First-principles data

Q: What does DFT (PBEsol) give for Li2CN2 in I4/mmm (+2% uniaxial strain along [001])?
A: The electron effective mass m* is 0.71 m0.